Relaxed structures from a DFT study of Al(acac) adsorbed on Al/Ru-terminated RuAl(110)

They can include metastable forms and reference structures, such as a clean host or a free molecule. Learned potentials proposed many of the starting structures, and made any amorphous part.

A slab (Al33C5H7O2Ru32), relaxed in rev-vdW-DF2 with the first 32 atoms held:
79
Lattice="10.3674 0 0 -3.4558 9.7744 0 0 0 25" pbc="T T F"
Ru 0.864 1.222 6
Al 3.456 1.222 6
Ru 6.048 1.222 6
Al 8.639 1.222 6
Al 0 3.665 6
Ru 2.592 3.665 6
Al 5.184 3.665 6
Ru 7.776 3.665 6
Ru -0.864 6.109 6
Al 1.728 6.109 6
Ru 4.32 6.109 6
Al 6.912 6.109 6
Al -1.728 8.553 6
Ru 0.864 8.553 6
Al 3.456 8.553 6
Ru 6.048 8.553 6
Al 0 0 8.116
Ru 2.592 0 8.116
Al 5.184 0 8.116
Ru 7.776 0 8.116
Ru -0.864 2.444 8.116
Al 1.728 2.444 8.116
Ru 4.32 2.444 8.116
Al 6.912 2.444 8.116
Al -1.728 4.887 8.116
Ru 0.864 4.887 8.116
Al 3.456 4.887 8.116
Ru 6.048 4.887 8.116
Ru -2.592 7.331 8.116
Al 0 7.331 8.116
Ru 2.592 7.331 8.116
Al 5.184 7.331 8.116
Ru 0.868 1.221 10.214
Al 3.455 1.221 10.18
Ru 6.053 1.213 10.212
Al 8.647 1.221 10.205
Al -0.003 3.662 10.22
Ru 2.583 3.67 10.214
Ru 7.775 3.664 10.211
Ru -0.86 6.108 10.211
Al 1.725 6.117 10.205
Ru 4.317 6.107 10.213
Al 6.92 6.122 10.183
Al 3.454 8.547 10.22
Al -1.73 8.55 10.219
Ru 0.862 8.556 10.214
Ru 6.046 8.555 10.211
Al 5.176 3.654 10.25
Ru 2.628 0.05 12.294
Ru 7.807 0.011 12.298
Al 6.889 2.446 12.298
Ru 9.491 2.419 12.306
Al -1.699 4.867 12.349
Ru 0.868 4.92 12.3
Al 3.472 4.864 12.31
Ru 6.09 4.941 12.32
Ru 2.575 7.31 12.306
Al 5.157 7.348 12.35
Ru 7.751 7.295 12.308
Al -0.033 7.364 12.348
Al -3.412 9.753 12.348
Ru 4.275 2.382 12.376
Al 1.695 2.475 12.364
Al 1.77 9.755 12.363
Al 5.194 3.626 14.285
O 6.512 3.058 15.444
O 4.41 4.708 15.552
H 9.085 3.529 16.026
H 4.285 7.276 16.305
C 7.016 3.804 16.375
C 5.076 5.32 16.48
C 8.37 3.394 16.857
C 6.363 4.936 16.883
H 8.369 2.32 17.096
C 4.386 6.5 17.084
H 3.365 6.22 17.381
H 8.706 3.976 17.722
H 6.858 5.517 17.658
H 4.93 6.914 17.94

A slab (Al33C5H7O2Ru32), relaxed in rev-vdW-DF2 with the first 32 atoms held:
79
Lattice="10.3674 0 0 -3.4558 9.7744 0 0 0 25" pbc="T T F"
Ru 0.864 1.222 6
Al 3.456 1.222 6
Ru 6.048 1.222 6
Al 8.639 1.222 6
Al 0 3.665 6
Ru 2.592 3.665 6
Al 5.184 3.665 6
Ru 7.776 3.665 6
Ru -0.864 6.109 6
Al 1.728 6.109 6
Ru 4.32 6.109 6
Al 6.912 6.109 6
Al -1.728 8.553 6
Ru 0.864 8.553 6
Al 3.456 8.553 6
Ru 6.048 8.553 6
Al 0 0 8.116
Ru 2.592 0 8.116
Al 5.184 0 8.116
Ru 7.776 0 8.116
Ru -0.864 2.444 8.116
Al 1.728 2.444 8.116
Ru 4.32 2.444 8.116
Al 6.912 2.444 8.116
Al -1.728 4.887 8.116
Ru 0.864 4.887 8.116
Al 3.456 4.887 8.116
Ru 6.048 4.887 8.116
Ru -2.592 7.331 8.116
Al 0 7.331 8.116
Ru 2.592 7.331 8.116
Al 5.184 7.331 8.116
Ru 0.862 1.225 10.211
Al 3.454 1.219 10.219
Ru 6.045 1.225 10.214
Al 8.638 1.217 10.22
Al 0.008 3.665 10.205
Ru 2.596 3.664 10.214
Al 5.183 3.664 10.18
Ru 7.781 3.657 10.212
Ru -0.865 6.107 10.211
Al 1.724 6.106 10.22
Ru 4.31 6.113 10.214
Al -1.719 8.566 10.183
Ru 0.868 8.552 10.211
Al 3.453 8.56 10.205
Ru 6.045 8.55 10.213
Al 6.903 6.097 10.25
Al 5.151 0.033 12.348
Al 10.341 0.017 12.349
Al 1.772 2.422 12.348
Ru -0.832 2.455 12.298
Ru 4.356 2.494 12.294
Ru 0.852 4.863 12.306
Al 8.617 4.89 12.298
Al 0.029 7.311 12.348
Al 5.2 7.307 12.31
Ru -2.549 7.385 12.319
Ru 2.596 7.363 12.3
Ru -0.888 9.739 12.308
Ru 4.303 9.753 12.306
Al 6.953 2.424 12.363
Ru 6.004 4.826 12.377
Al 3.423 4.919 12.364
Al 6.923 6.071 14.286
O 8.248 5.511 15.441
O 6.141 7.155 15.551
H 0.457 6.005 15.994
H 6.021 9.733 16.286
C -1.61 6.268 16.361
C 6.812 7.778 16.469
C -0.25 5.868 16.832
C -2.263 7.402 16.864
H -0.241 4.796 17.077
C 6.123 8.961 17.068
H 5.102 8.682 17.368
H -1.763 7.992 17.629
H 0.09 6.458 17.692
H 6.668 9.379 17.922

A slab (Al33C5H7O2Ru32), relaxed in rev-vdW-DF2 with the first 32 atoms held:
79
Lattice="10.3674 0 0 -3.4558 9.7744 0 0 0 25" pbc="T T F"
Ru 0.864 1.222 6
Al 3.456 1.222 6
Ru 6.048 1.222 6
Al 8.639 1.222 6
Al 0 3.665 6
Ru 2.592 3.665 6
Al 5.184 3.665 6
Ru 7.776 3.665 6
Ru -0.864 6.109 6
Al 1.728 6.109 6
Ru 4.32 6.109 6
Al 6.912 6.109 6
Al -1.728 8.553 6
Ru 0.864 8.553 6
Al 3.456 8.553 6
Ru 6.048 8.553 6
Al 0 0 8.116
Ru 2.592 0 8.116
Al 5.184 0 8.116
Ru 7.776 0 8.116
Ru -0.864 2.444 8.116
Al 1.728 2.444 8.116
Ru 4.32 2.444 8.116
Al 6.912 2.444 8.116
Al -1.728 4.887 8.116
Ru 0.864 4.887 8.116
Al 3.456 4.887 8.116
Ru 6.048 4.887 8.116
Ru -2.592 7.331 8.116
Al 0 7.331 8.116
Ru 2.592 7.331 8.116
Al 5.184 7.331 8.116
Ru 0.879 1.198 10.216
Al 3.461 1.241 10.214
Ru 6.048 1.219 10.21
Al 8.636 1.232 10.186
Al -0.008 3.632 10.228
Ru 2.577 3.675 10.222
Al 5.174 3.664 10.244
Ru 7.75 3.679 10.222
Ru -0.844 6.102 10.208
Al 1.739 6.123 10.204
Ru 4.333 6.101 10.2
Al 6.93 6.137 10.223
Al -1.759 8.523 10.235
Ru 0.85 8.571 10.201
Al 3.434 8.55 10.222
Ru 6.024 8.567 10.214
Al -1.596 4.849 12.22
Ru 7.794 0.037 12.293
Ru 4.287 2.434 12.317
Al 6.869 2.479 12.324
Ru 0.977 4.851 12.282
Al 3.527 4.894 12.325
Al -0.019 7.326 12.293
Ru 2.559 7.319 12.304
Al 5.104 7.38 12.276
Ru -0.833 9.746 12.281
Al 5.212 0.004 12.353
Ru 9.472 2.344 12.359
Al 1.697 2.388 12.371
Al -3.407 9.703 12.356
Ru 6.094 4.962 12.497
Ru 7.735 7.231 12.487
O -1.22 5.167 14.149
C 6.898 6.059 14.337
Al 8.723 3.37 14.41
C -2.021 6.335 14.363
C 6.316 4.701 14.665
H 6.29 6.853 14.787
O 7.128 3.707 15.132
H 4.365 5.546 15.158
H 4.494 3.768 15.316
H -0.425 7.456 15.288
C 5.025 4.721 15.458
C -1.473 7.183 15.481
H -2.056 8.108 15.588
H -1.514 6.619 16.432
H 5.266 4.819 16.532

A slab (Al33C5H7O2Ru32), relaxed in rev-vdW-DF2 with the first 32 atoms held:
79
Lattice="10.3674 0 0 -3.4558 9.7744 0 0 0 25" pbc="T T F"
Ru 0.864 1.222 6
Al 3.456 1.222 6
Ru 6.048 1.222 6
Al 8.639 1.222 6
Al 0 3.665 6
Ru 2.592 3.665 6
Al 5.184 3.665 6
Ru 7.776 3.665 6
Ru -0.864 6.109 6
Al 1.728 6.109 6
Ru 4.32 6.109 6
Al 6.912 6.109 6
Al -1.728 8.553 6
Ru 0.864 8.553 6
Al 3.456 8.553 6
Ru 6.048 8.553 6
Al 0 0 8.116
Ru 2.592 0 8.116
Al 5.184 0 8.116
Ru 7.776 0 8.116
Ru -0.864 2.444 8.116
Al 1.728 2.444 8.116
Ru 4.32 2.444 8.116
Al 6.912 2.444 8.116
Al -1.728 4.887 8.116
Ru 0.864 4.887 8.116
Al 3.456 4.887 8.116
Ru 6.048 4.887 8.116
Ru -2.592 7.331 8.116
Al 0 7.331 8.116
Ru 2.592 7.331 8.116
Al 5.184 7.331 8.116
Ru 0.867 1.218 10.215
Al 3.458 1.224 10.22
Ru 6.05 1.219 10.211
Al 8.641 1.227 10.22
Al 0.003 3.657 10.205
Ru 2.588 3.666 10.211
Al 5.174 3.652 10.183
Ru 7.778 3.668 10.213
Ru -0.854 6.105 10.214
Al 1.731 6.113 10.22
Ru 4.321 6.11 10.211
Al 6.92 6.121 10.25
Al -1.727 8.553 10.18
Ru 0.86 8.554 10.214
Al 3.448 8.553 10.205
Ru 6.042 8.562 10.211
Al 5.139 0.021 12.348
Al 1.761 2.41 12.348
Al 6.937 2.427 12.348
Ru -0.848 2.465 12.306
Ru 4.343 2.479 12.309
Ru 6.004 4.835 12.317
Ru 0.859 4.854 12.299
Al 3.426 4.907 12.348
Al 8.622 4.912 12.311
Al 5.206 7.329 12.297
Ru 2.604 7.355 12.306
Ru -0.9 9.724 12.294
Ru 4.288 9.764 12.298
Al 10.326 0.02 12.363
Al 0.032 7.299 12.364
Ru -2.548 7.392 12.378
Al 6.896 6.152 14.286
O 5.57 6.717 15.437
O 7.654 5.043 15.544
H 2.978 6.231 15.95
H 7.719 2.446 16.215
C 5.037 5.949 16.335
C 6.96 4.409 16.438
C 5.668 4.795 16.823
C 3.676 6.357 16.796
C 7.622 3.2 17.016
H 3.675 7.428 17.046
H 8.644 3.453 17.334
H 5.148 4.195 17.567
H 3.323 5.766 17.648
H 7.06 2.77 17.852

A slab (Al33C5H7O2Ru32), relaxed in rev-vdW-DF2 with the first 32 atoms held:
79
Lattice="10.3674 0 0 -3.4558 9.7744 0 0 0 25" pbc="T T F"
Ru 0.864 1.222 6
Al 3.456 1.222 6
Ru 6.048 1.222 6
Al 8.639 1.222 6
Al 0 3.665 6
Ru 2.592 3.665 6
Al 5.184 3.665 6
Ru 7.776 3.665 6
Ru -0.864 6.109 6
Al 1.728 6.109 6
Ru 4.32 6.109 6
Al 6.912 6.109 6
Al -1.728 8.553 6
Ru 0.864 8.553 6
Al 3.456 8.553 6
Ru 6.048 8.553 6
Al 0 0 8.116
Ru 2.592 0 8.116
Al 5.184 0 8.116
Ru 7.776 0 8.116
Ru -0.864 2.444 8.116
Al 1.728 2.444 8.116
Ru 4.32 2.444 8.116
Al 6.912 2.444 8.116
Al -1.728 4.887 8.116
Ru 0.864 4.887 8.116
Al 3.456 4.887 8.116
Ru 6.048 4.887 8.116
Ru -2.592 7.331 8.116
Al 0 7.331 8.116
Ru 2.592 7.331 8.116
Al 5.184 7.331 8.116
Ru 0.862 1.22 10.213
Al 3.465 1.235 10.183
Ru 6.051 1.221 10.211
Al 8.636 1.229 10.205
Al -0.002 3.66 10.22
Ru 2.59 3.668 10.211
Al 5.182 3.663 10.219
Ru 7.773 3.669 10.214
Ru -0.858 6.101 10.212
Al 1.736 6.109 10.205
Ru 4.324 6.108 10.214
Al 6.911 6.108 10.18
Al 3.452 8.549 10.22
Ru 0.863 8.551 10.211
Ru 6.038 8.556 10.213
Al -1.736 8.541 10.25
Ru 7.779 0.033 12.299
Ru 2.633 0.056 12.319
Ru 4.295 2.408 12.308
Ru 9.486 2.423 12.306
Al 1.7 2.462 12.35
Al 6.878 2.477 12.348
Ru 0.895 4.9 12.299
Al 3.499 4.866 12.348
Ru 6.083 4.937 12.294
Al -0.023 7.335 12.3
Ru 2.58 7.307 12.306
Al -3.44 9.751 12.308
Al 1.756 9.754 12.348
Al -1.687 4.867 12.364
Ru 7.733 7.269 12.377
Al 5.152 7.362 12.364
Al -1.725 8.523 14.285
O -0.402 8.015 15.464
O -2.563 9.588 15.531
H 2.145 8.585 16.081
H 0.668 2.384 16.259
C 0.062 8.786 16.396
C 1.523 0.459 16.462
C 2.818 0.124 16.885
C 1.422 8.429 16.901
C 0.782 1.618 17.045
H 1.457 7.358 17.149
H -0.233 1.304 17.326
H 3.282 0.729 17.662
H 1.722 9.03 17.767
H 1.295 2.058 17.907
